Simulation summary

## Ga4NP2As in Cm
rev-vdW-DF2 results
theoretical E_gap (HOMO-LUMO): 0.000 eV

## HfRh3B in Pm-3m, neutral Hf vacancy, 35-atom cell
HSE06 results
remark: doubtful: the moment doesn't fit the electron count, so bands are partly filled on this k-mesh
theoretical E_gap (HOMO-LUMO): 0.000 eV
net spin magnetic moment per cell: 1.254 μ_B
maximum site-projected spin moment: 0.102 μ_B

## MnBiS2Br in C2/m, neutral Bi-on-S antisite defect (BiS) (3-fold site), 30-atom cell
PBEsol results
remark: not the ground state
theoretical E_gap (HOMO-LUMO): 0.000 eV

## MgZn<sub>4</sub>S<sub>3</sub>Te<sub>2</sub> in R3m, boron on the zinc site (site 4 of 4), 25% B substitution
HSE06 results
theoretical E_gap (HOMO-LUMO): 0.000 eV

## SrRuCoO6 in P312, neutral F interstitial, 27-atom cell
PBEsol results
theoretical E_gap (HOMO-LUMO): 0.026 eV

## InGa4P3As2 in I-4m2, neutral P self-interstitial (P(i)), 30-atom cell
LDA results
theoretical E_gap (HOMO-LUMO): 0.000 eV

## In2Ga6AsSb7 in Cm, neutral vacant Sb site (VSb) (site 1 of 7), 48-atom cell
r2SCAN+rVV10 results
theoretical E_gap (HOMO-LUMO): 0.000 eV

## barium calcium germanide (BaCaGe) in Pnma
LDA results
theoretical E_gap (HOMO-LUMO): 0.167 eV
theoretical maximum gap around the Fermi energy: 0.232 eV